With DFT-r2SCAN, we obtain for single-layer TiOI2 with the NbOI2-type structure (polar initial guess, then relaxed) (remark: not checked against measurements) a lattice vector length along the metal-oxygen chain axis of 3.837 Å, a lattice constant along the halide-bridged axis of 7.868 Å, a geometric thickness (between the outermost planes of atomic centers) of 3.98 Å, a metal pairing distortion, long minus short metal–metal distance across the halide bridges of 0.000 Å, an in-plane polarization P_2D of 196 pC/m and a Z_eff per metal atom over its polar displacement of 8.3 e.